stannite Cu2CdSiTe4 [I-42m], (100) surface, 9.1 Å film / r2SCAN (remark: doubtful: it includes the strain energy of another functional's geometry) / surface energy 0.7 J m⁻²
AlCoRh2(110) slab [No. 225], 4.2 Å film / rMS-RPBEl (remark: doubtful: it includes the strain energy of another functional's geometry) / surface energy 2.1 J m⁻²
Bi2O3(010) slab [No. 60], 7.8 Å film / r2SCAN+D4 (remark: doubtful: it includes the strain energy of another functional's geometry) / surface energy 0.4 J m⁻²
Rh2SrAs2(100) slab [No. 139], 6.0 Å film / PBEsol / surface energy 1.2 J m⁻²
LaSnSe [I4/mmm], (100) surface, 4.2 Å film / LDA (remark: doubtful: it includes the strain energy of another functional's geometry) / surface energy 0.8 J m⁻²
NiFe3Mn(11-20) slab [No. 160], 4.8 Å film / r2SCAN (remark: doubtful: it includes the strain energy of another functional's geometry) / surface energy 1.6 J m⁻²
AlGaBa(100) slab [No. 129], 11.1 Å film / optB88-vdW (remark: doubtful: it includes the strain energy of another functional's geometry) / surface energy 0.7 J m⁻²
PtMo2Nb(110) slab [No. 40], 10.2 Å film / LDA (remark: doubtful: it includes the strain energy of another functional's geometry) / surface energy 3.0 J m⁻²
W2Nb5(100) slab [No. 139], 8.0 Å film / HSE06 (remark: doubtful: it includes the strain energy of another functional's geometry) / surface energy 3.0 J m⁻²
Al5P2As3(100) slab [No. 5], 8.8 Å film / vdW-DF-cx (remark: doubtful: it includes the strain energy of another functional's geometry) / surface energy 1.6 J m⁻²
Al3GaPSb3(11-20) slab [No. 160], 6.4 Å film / LDA (remark: doubtful: it includes the strain energy of another functional's geometry) / surface energy 0.7 J m⁻²
Pd2ZrSb(10-10) slab [No. 194], 3.8 Å film / BEEF-vdW (remark: doubtful: it includes the strain energy of another functional's geometry) / surface energy 1.4 J m⁻²
Sn4Cu2Au(0001) slab [No. 166], 8.9 Å film / PBEsol / surface energy 0.8 J m⁻²
Ag2CaGe2(100) slab [No. 139], 8.6 Å film / LDA (remark: doubtful: it includes the strain energy of another functional's geometry) / surface energy 1.1 J m⁻²
Al3Cu2Ni2(11-20) slab [No. 160], 4.0 Å film / PET-OMat-S (machine-learned potential) / surface energy 1.5 J m⁻²
GeO2 [C2/m], (100) surface, 13.7 Å film / rigid-ion Morse (force field) / surface energy 1.4 J m⁻²
V7Si(100) slab [No. 139], 10.5 Å film / MACE-MPA-0 (machine-learned potential) / surface energy 2.4 J m⁻²
CdCaBaSb2(100) slab [No. 36], 9.4 Å film / HSE06 / surface energy 0.7 J m⁻²
IrCaO3(0001) slab [No. 148], 19.4 Å film / optB88-vdW (remark: doubtful: it includes the strain energy of another functional's geometry) / surface energy 0.9 J m⁻²
Mo2GaC MAX phase [P63/mmc], (10-10) surface, 5.3 Å film / PET-MAD-S 1.6 (machine-learned potential) / surface energy 2.3 J m⁻²
La4RuIr [Cmmm], (100) surface, 14.1 Å film / r2SCAN / surface energy 0.7 J m⁻²
SnInHf4(101) slab [No. 124], 8.6 Å film / PBEsol / surface energy 1.6 J m⁻²
Cs2PbCl2Br2 [I4/mmm], (100) surface, 8.4 Å film / HISS+SOC (remark: doubtful: it includes the strain energy of another functional's geometry) / surface energy 0.1 J m⁻²
PtCo3(100) slab [No. 139], 3.6 Å film / PBEsol / surface energy 2.6 J m⁻²
VNb2TaC2(11-20) slab [No. 156], 7.7 Å film / r2SCAN+SOC (remark: doubtful: it includes the strain energy of another functional's geometry) / surface energy 3.3 J m⁻²
AlTi4SiN2(11-20) slab [No. 187], 5.9 Å film / LDA (remark: doubtful: it includes the strain energy of another functional's geometry) / surface energy 2.6 J m⁻²
tetragonal Al3Zr(100) slab, 4.0 Å film / LDA (remark: doubtful: it includes the strain energy of another functional's geometry) / surface energy 1.9 J m⁻²
Pt6ScMg8(11-20) slab [No. 148], 7.7 Å film / r2SCAN+SOC (remark: doubtful: it includes the strain energy of another functional's geometry) / surface energy 1.4 J m⁻²
Rb2N3I(100) slab [No. 127], 6.2 Å film / MS1 (remark: doubtful: it includes the strain energy of another functional's geometry) / surface energy 0.1 J m⁻²
Pt2Sc3(10-10) slab [No. 164], 7.9 Å film / SevenNet-l3i5 (machine-learned potential) / surface energy 1.1 J m⁻²
Ni [Fm-3m], (111) surface, 12.0 Å film / LDA (remark: doubtful: it includes the strain energy of another functional's geometry) / surface energy 2.5 J m⁻²; vs measured: Ni (Fm-3m): mean surface energy 2.28 J/m² (solid-vapor surface)
TaLaN2O(010) slab [No. 57], 11.2 Å film / SevenNet-l3i5 (machine-learned potential) / surface energy 1.2 J m⁻²